First-principles data

AlSb (F-43m) with Si on 1.56% of the Al sites (2.7×10²⁰ cm⁻³) (periodic array of neutral dopants, at the undoped r2SCAN+rVV10 lattice, no spin-orbit coupling) was studied in LAK on r2SCAN geometries (remark: not checked against measurements), where its calculated undoped band-gap energy E<sub>g0</sub> equals 1.645 eV.

GaSb:O (F-43m, [O] = 1.1×10²¹ cm⁻³, 6.25% of the Sb sublattice) (neutral dopant superlattice, lattice fixed at the undoped r2SCAN+rVV10 value, 3m site, without SOC) was studied in LAK on r2SCAN geometries (remark: not checked against measurements), where its calculated undoped band-gap energy E<sub>g0</sub> equals 0.754 eV.

InGaZnO<sub>4</sub>:Y (R3m, 11.1% substitution on the In site, [Y] = 1.4×10²¹ cm⁻³) (Ga/Zn layer-ordered crystal, periodic neutral dopants, pristine r2SCAN cell, no SOC) was studied in r2SCAN (remark: not checked against measurements), where its calculated undoped band-gap energy E<sub>g0</sub> equals 1.749 eV and its calculated HOMO–LUMO gap of the doped supercell over the sampled k-points equals 1.895 eV.

Within r2SCAN, 4H-SiC (space group P6₃mc) with 1.56% of the Si atoms replaced by S (7.6×10²⁰ cm⁻³) (periodic array of neutral dopants, hexagonal site beside 4 C, at the undoped r2SCAN lattice, site symmetry m, no SOC) (remark: not checked against measurements) is found to have a calculated undoped band-gap energy E<sub>g0</sub> of 2.605 eV.